{"formula": "CsCl-type HgLa", "xc": "PET-MAD-S 1.6 (machine-learned potential)", "ΔH_f [eV per atom]": -0.56}
{"formula": "BiSbTe3", "sg": "Immm", "xc": "PBE", "mean atomic volume [Å3/atom]": 33.4}